KCo2Se2 (space group I4/mmm) / r2SCAN / Vzz at the K nucleus: -1.04 ×10²¹ V/m² / asymmetry parameter of the electric field gradient at K: 0.90 / magnitude of e²qQ/h at the K site: 1.51 MHz / highest-frequency K NQR line: 0.852 MHz / Vzz at the Co nucleus: 8.95 ×10²¹ V/m² / asymmetry parameter of the electric field gradient at Co: 0.41
YbLiBO₃ (space group P2₁/c, monoclinic) / r2SCAN / Vzz at the Li nucleus: -0.074 ×10²¹ V/m² / asymmetry parameter of the electric field gradient at Li: 0.74 / magnitude of e²qQ/h at the Li site: 0.071 MHz / highest-frequency Li NQR line: 0.039 MHz / Vzz at the B nucleus: 2.57 ×10²¹ V/m² / asymmetry parameter of the electric field gradient at B: 0.08
Ba(O2)3 (space group Pbca) / r2SCAN / Vzz at the Ba nucleus: 6.59 ×10²¹ V/m² / asymmetry parameter of the electric field gradient at Ba: 0.21 / magnitude of e²qQ/h at the Ba site: 37.6 MHz / highest-frequency Ba NQR line: 18.9 MHz
SnHg₂S₂Br₂ (space group P2₁/c, monoclinic) / r2SCAN+rVV10 / Vzz at the Sn nucleus: -2.54 ×10²¹ V/m² / asymmetry parameter of the electric field gradient at Sn: 0.30
Re₃TlSe₄Cl₂ (space group P-1, triclinic) / r2SCAN+rVV10 / Vzz at the Tl nucleus: -5.39 ×10²¹ V/m² / asymmetry parameter of the electric field gradient at Tl: 0.32
AlZnBaGe₂ (space group I-4m2, tetragonal) / r2SCAN / Vzz at the Ge nucleus: 4.81 ×10²¹ V/m² / asymmetry parameter of the electric field gradient at Ge: 0.29 / magnitude of e²qQ/h at the Ge site: 22.8 MHz / highest-frequency Ge NQR line: 3.78 MHz
Cd2Sb3I (space group C2/c) / r2SCAN+rVV10 / Vzz at the Cd nucleus: -12.9 ×10²¹ V/m² / asymmetry parameter of the electric field gradient at Cd: 0.44 / Vzz at the I nucleus: -23.8 ×10²¹ V/m² / asymmetry parameter of the electric field gradient at I: 0.03 / magnitude of e²qQ/h at the I site: 395 MHz / highest-frequency I NQR line: 119 MHz
Bi₂PdSr (space group P4/nmm, tetragonal) / r2SCAN+rVV10 / Vzz at the Sr nucleus: -1.78 ×10²¹ V/m² / asymmetry parameter of the electric field gradient at Sr: 0.00 / magnitude of e²qQ/h at the Sr site: 13.1 MHz / highest-frequency Sr NQR line: 2.18 MHz / Vzz at the Pd nucleus: 2.99 ×10²¹ V/m² / asymmetry parameter of the electric field gradient at Pd: 0.00